Calculated properties

Hf<sub>0.5</sub>Zr<sub>0.5</sub>O<sub>2</sub>:Dy (18.8 cat%) in the monoclinic P21/c phase with compensating V_O on 4.69% of sites, zero external stress, random alloy modelled by one Hf<sub>13</sub>Zr<sub>13</sub>Dy<sub>6</sub>O<sub>61</sub> SQS by HSE06 -> mean static permittivity (at fixed strain) 17.5, lowest principal static permittivity (at fixed strain) 15.7, middle principal static permittivity (at fixed strain) 18.0, highest principal static permittivity (at fixed strain) 19.0
perovskite (SrTiO<sub>3</sub>)_8 cell with 1 H inserted interstitially and Y occupying 1 of the Ti positions, lowest-energy config. found, stress = 0, SG P1, pseudocubic a ≤ b ≤ c, single domain, 0 K, const. strain by LDA (remark: the same calculation in r2SCAN+rVV10 missed its lab check; the cell is polar, so this may be a frozen ferroelectric's response; omits the quantum motion that keeps real SrTiO3 non-polar) -> mean static permittivity 63.3, static permittivity along a 67.1, static permittivity along b 77.9, static permittivity along c 44.9
ZrO<sub>2</sub> with the monoclinic P21/c structure and dual cation substitution by Lu (3.12%) and Nb (3.12%), zero external stress, random alloy modelled by one Zr<sub>30</sub>LuNbO<sub>64</sub> SQS by PBEsol -> mean static permittivity (at fixed strain) 20.9, lowest principal static permittivity (at fixed strain) 17.0, middle principal static permittivity (at fixed strain) 21.9, highest principal static permittivity (at fixed strain) 23.9
polar orthorhombic (Pca21) ZrO<sub>2</sub> with Be on 6.25% of the cation sites and compensating vacancies on 3.12% of the O sites, zero external stress, random alloy modelled by one Zr<sub>30</sub>Be<sub>2</sub>O<sub>62</sub> SQS by r2SCAN+rVV10 -> mean static permittivity (at fixed strain) 23.2, static permittivity along the long axis a (at fixed strain) 20.2, static permittivity along b (at fixed strain) 24.3, static permittivity along the polar axis c (at fixed strain) 24.9